{"formula": "InGaSe2", "sg": "P-3m1", "xc": "GW (G₀W₀@PBE)", "calculated energy band gap [eV]": 1.16}
{"formula": "Co2NiSi6", "sg": "Immm", "xc": "PW91", "heat of formation [eV atom⁻¹]": -0.40}
{"formula": "BAlAs2", "sg": "P-4m2", "xc": "DFT (PBEsol)", "V/N [Å3/atom]": 18.0}
{"formula": "RbScRu2O6", "sg": "I-42m", "xc": "DFT (PBE)", "near-Fermi-level density of states (DOS, window half-width ≈ 0.2 eV) [states/eV per atom]": 0.589}
{"formula": "LaSnPb2", "sg": "P4/mmm", "xc": "PET-MAD-S 1.6 (machine-learned potential)", "single-crystal elastic constant C44 [GPa]": 15.80, "polycrystalline Poisson's ratio ν (Hill average)": 0.341, "polycrystalline P-wave velocity [km/s]": 2.533, "aggregate shear-wave velocity VS [km/s]": 1.244, "Debye temperature from elastic wave velocities [K]": 135.0}
{"formula": "CdMnS2", "sg": "Cm", "xc": "DFT (PBEsol)", "shortest interatomic distance involving Cd [Å]": 2.520}
{"formula": "K2Zn3N2Te", "sg": "P6/mmm", "xc": "DFT-LDA", "electron effective mass [mₑ]": 0.19}
{"formula": "α-Si3N4", "case": "+0.75% biaxial strain in the (0001) plane", "xc": "GFN1-xTB (tight binding)", "energy difference ΔE with respect to the unstrained lattice [meV/atom]": 1.389, "average of the two in-plane principal stresses (tension taken as positive) [GPa]": 2.616}
{"formula": "ZnVO2S", "sg": "P4/mmm", "xc": "DFT-LDA", "near-Fermi-level density of states (DOS, window half-width ≈ 0.2 eV) [states/eV per atom]": 0.455, "largest atomic spin magnetic moment [μ_B]": 0.298}
{"formula": "Ag2InSn", "sg": "P-6m2", "case": "-1.5% uniaxial strain along [0001]", "xc": "DFT (PBE)", "remark": "doubtful", "⟨vF⟩ [10⁵ m/s]": 9.342}
{"formula": "LuAlO3", "sg": "P63/mmc", "xc": "DFT (PBEsol)", "V/N [Å3/atom]": 11.3}
{"formula": "Hg3Al2S6", "sg": "R3", "xc": "SevenNet-l3i5 (machine-learned potential)", "bulk modulus K [GPa]": 36}
{"formula": "WReS4", "sg": "P-6m2", "xc": "PBE+D3(BJ)", "heat of formation [eV atom⁻¹]": -0.65}
{"formula": "A-La2O3", "xc": "PBE+D3(BJ)-ATM", "lowest Γ-point phonon frequency excluding acoustic modes (imaginary reported as negative) [cm-1]": 100.7, "mean electronic dielectric constant ε∞": 4.796, "long-wavelength index of refraction (isotropic average)": 2.190, "double refraction (ne − no)": -0.024, "experiment": "electronic permittivity = 4 (refractive index squared), refractive index = 2.03 (at 589 nm, only one index listed)"}
{"formula": "t-HfO2", "xc": "SevenNet-l3i5+D3(BJ) (machine-learned potential)", "bulk modulus K [GPa]": 184, "experiment": "HfO2 (PbCl2 type, Pnma): bulk modulus = 340 GPa"}
{"formula": "Nb3AlC2", "sg": "P6_3/mmc", "xc": "r2SCAN meta-GGA", "heat of formation [eV atom⁻¹]": -0.69}
{"formula": "ordered Sc0.5In0.25Al0.25N", "sg": "I-4m2", "case": "+0.8% biaxial strain in the (100) plane", "xc": "mBJ", "calculated minimum vertical band gap [eV]": 2.574}
{"formula": "ordered KAuI1.5Cl1.5", "sg": "Fmm2", "xc": "r2SCAN meta-GGA", "calculated minimum vertical band gap [eV]": 0.588}
{"formula": "In2PAs", "sg": "P3m1", "xc": "GFN1-xTB (tight binding)", "Voigt–Reuss–Hill shear modulus [GPa]": 18.48, "isotropic Young's modulus in the Voigt–Reuss–Hill (VRH) scheme [GPa]": 50.28, "single-crystal elastic constant C11 [GPa]": 88.43, "single-crystal elastic constant C12 [GPa]": 47.88, "single-crystal elastic constant C13 [GPa]": 42.61, "single-crystal elastic constant C33 [GPa]": 96.14}
{"formula": "Rb2S", "sg": "Fm-3m", "case": "on the lattice of K2S", "xc": "HSE06 hybrid DFT", "calculated minimum vertical band gap [eV]": 3.715}
{"formula": "ordered Ba0.5Sr0.5O", "sg": "R-3m", "case": "-3% biaxial strain in the (0001) plane", "xc": "WC", "harmonic mean of the directional hole effective masses [mₑ]": 1.101, "energy difference ΔE with respect to the unstrained lattice [meV/atom]": 18.11, "average of the two in-plane principal stresses (tension taken as positive) [GPa]": -5.383}
{"formula": "ordered CdSe0.25Te0.75", "sg": "Cm", "case": "+1.2% biaxial strain in the (100) plane", "xc": "DFT (PBE)", "V/N [Å3/atom]": 34.8}
{"formula": "PbCdSeTe", "sg": "R3m", "xc": "HSE06@PBE", "calculated energy band gap [eV]": 1.34}
{"formula": "B2NP", "sg": "R3m", "xc": "GW (G₀W₀@PBE)", "calculated minimum vertical band gap [eV]": 2.378}
{"formula": "NaAgClBr", "sg": "R3m", "case": "+1.5% biaxial strain in the (0001) plane", "xc": "DFT (PBEsol)", "lattice parameter along the a axis [Å]": 4.117, "cell length c [Å]": 18.75, "crystal density [g cm⁻³]": 4.456, "avg. NN distance rNN [Å]": 2.802, "shortest Na–neighbor distance in the first coordination shell [Å]": 2.800, "maximum distance from Na to its first-shell neighbors [Å]": 2.981}
{"formula": "delta-MoN", "sg": "P63mc", "case": "+1% uniaxial strain along [0001]", "xc": "DFT (PBE)", "near-Fermi-level density of states (DOS, window half-width ≈ 0.4 eV) [states/eV per atom]": 0.421, "uniaxial stress (+ tensile, − compressive) [GPa]": 5.936}
{"formula": "AlB2As3", "sg": "P-6m2", "xc": "r2SCAN meta-GGA", "near-Fermi-level density of states (DOS, window half-width ≈ 0.4 eV) [states/eV per atom]": 0.246}
{"formula": "Ge2SbAsTe5", "sg": "P3m1", "xc": "GLLB-SC", "harmonic mean of the directional hole effective masses [mₑ]": 0.047}
{"formula": "ordered Sn2Si0.5Ge0.5P4", "sg": "Pm", "xc": "PET-OMAD-S (machine-learned potential)", "remark": "without LO-TO splitting", "highest Γ-point phonon frequency [cm-1]": 528}
{"formula": "CO2", "sg": "Fddd", "xc": "DFT (PBEsol)", "electron effective mass [mₑ]": 0.60}
{"formula": "SnSSe", "case": "isolated sheet, +1.5% biaxial strain in its plane", "xc": "PBE+SOC", "electron effective mass [mₑ]": 0.37}
{"formula": "Pb2SnTiS6", "sg": "Amm2", "xc": "rSCAN", "electron effective mass [mₑ]": 1.14}